Crystal & Case & Method & Remark & 0 K thermochemical limit for the reaction [eV] \\
\hline
the gas-phase ion-pair formation e⁻ + InCl(OMe) → In(OMe)⁺ + Cl⁻ + e⁻ & - & B2GP-PLYP-D3(BJ)//ωB97X-D3(BJ) & not checked against measurements & 6.74 \\
gas-phase dissociative ionization e⁻ + Ni(CO)3(py) → Ni(CO)3⁺ + pyridine + 2 e⁻ & py: pyridine & ωB97M-V//ωB97X-D3(BJ) & not checked against measurements; far from the other functionals; the double hybrid and the other functionals disagree & 8.22 \\
the gas-phase dissociative ionization e⁻ + AuMe2(PMe3) → AuMe(PMe3) + CH3⁺ + 2 e⁻ & - & PBE0-D3(BJ)//ωB97X-D3(BJ) & not checked against measurements & 10.23 \\
gas-phase DEA channel FeI$_2$(CO)$_2$ + e⁻ → FeI$_2$(CO)⁻ + CO & - & B2GP-PLYP-D3(BJ)//ωB97X-D3(BJ) & not checked against measurements; a ground state's spin is unsure; spin-contaminated & -2.43 \\
gas-phase ion-pair dissociation e⁻ + InCl(OH)$_2$ → In(OH)$_2$⁺ + Cl⁻ + e⁻ & - & ωB97M-V//ωB97X-D3(BJ) & not checked against measurements & 7.90 \\
gas-phase dissociative electron attachment e⁻ + Ir(PMe3) → Ir⁻ + PMe3 & - & r2SCAN-D4//ωB97X-D3(BJ) & not checked against measurements & 1.36 \\
electron-impact ion-pair formation of Mn⁺ and O⁻ from gas-phase MnO & - & CCSD(T)//ωB97X-D3(BJ) & not checked against measurements; some of this molecule's thresholds have a large triples correction & 9.71 \\
gas-phase ion-pair dissociation e⁻ + SiF$_2$ClBr → SiFClBr⁺ + F⁻ + e⁻ & - & PBE0-D3(BJ)//ωB97X-D3(BJ) & not checked against measurements & 11.31 \\
gas-phase dissociative electron attachment e⁻ + ZrCl3(SMe) → ZrCl2(SMe) + Cl⁻ & - & B2GP-PLYP-D3(BJ)//ωB97X-D3(BJ) & not checked against measurements & 1.56 \\
gas-phase dissociative electron attachment e⁻ + AsHMe2 → AsMe2⁻ + H & - & B2GP-PLYP-D3(BJ)//ωB97X-D3(BJ) & not checked against measurements & 2.37 \\
ionizing electron–CHF$_2$CF$_2$CH$_2$F collision producing CH$_2$FCF$_2$ + CHF$_2$⁺ + 2e in the gas phase & parent molecule: 1,1,2,2,3-pentafluoropropane & PBE0-D3(BJ)//ωB97X-D3(BJ) & - & 12.48 \\
gas-phase dissociative ionization e⁻ + RhMe(CO) → Rh(CO)⁺ + CH3 + 2 e⁻ & - & PBE0-D3(BJ)//ωB97X-D3(BJ) & not checked against measurements & 10.07 \\